Computed values

La$_{2}$ZnPtO$_{6}$ (R$\bar{3}$)
functional: DFT-r2SCAN
m$_{h}$* (harmonic average over directions): 1.929 m₀